First-principles data

Task: estimate the HISS result for the Sc3Pd2In3 (10-10) surface [P-62m] (film 6.4 angstroms in thickness).
Answer: vacuum work function 3.78 eV

Task: estimate the r2SCAN+SOC result for the Zr2InN (11-20) surface [R-3m] (film 6.5 angstroms in thickness) (remark: doubtful: it includes the strain energy of another functional's geometry).
Answer: E_surf 1.68 J/m2

Task: estimate the r2SCAN meta-GGA result for a Ga(Cu) center in chalcopyrite copper indium ditelluride (site fraction 1/8).
Answer: average distance from the dopant site to its 4 nearest neighbors 2.742 Å and volume change per atom 2.854 %

Task: estimate the SCAN result for Ga2Al2BP5 [Cm] (remark: doubtful: it includes the strain energy of another functional's geometry).
Answer: formation energy -0.46 eV atom⁻¹

Q: What does DFT-LDA give for Bi substituting for Te (next to 2 Hf and 1 Zr) in Hf3ZrS5Te3 [Pm] (1 in 6) (remark: doubtful: it includes the strain energy of another functional's geometry)?
A: The substitutional energy is 1.25 eV.

Q: What does DFT (PBEsol) give for the BaH4O2Br2 (001) surface [C2/c] (film 3.8 angstroms in thickness)?
A: The CBM depth below vacuum is 1.89 eV.

Q: What does r2SCAN meta-GGA give for Bi substituting for Te in K3TeH [Pm-3m] (1 in 8)?
A: The M_tot per cell is 1 Bohr magnetons.

Task: estimate the rVV10 result for NbFeS5 [P21/m] (remark: doubtful: the cell's symmetry or starting geometry may have kept it from a lower structure).
Answer: magnetic moment 0.08 μB per atom

Q: What does r2SCAN meta-GGA give for SrCuS2 [Cmcm]?
A: The calculated band gap Eg is 0.00 eV.

Task: estimate the MACE-MPA-0 (machine-learned potential) result for a neutral Ta(W) center in TaWS4 [Pmmn] (24-atom supercell, referenced to the pure elements) (remark: doubtful: it includes the strain energy of another functional's geometry).
Answer: E_f -0.74 eV

Task: estimate the r2SCAN+rVV10 result for a Zn(Bi) center in GeBi2Te4 [R-3m] (site fraction 1/8).
Answer: length of lattice vector a 4.295 Å, cell parameter along the c axis 41.97 Å, average distance from the dopant site to its 6 nearest neighbors 3.298 Å and volume change per atom -1.814 %

Q: What does DFT (PBEsol) give for the CoPt (001) surface [I41/amd] (film 9.4 angstroms in thickness)?
A: The E_surf is 2.52 J/m2.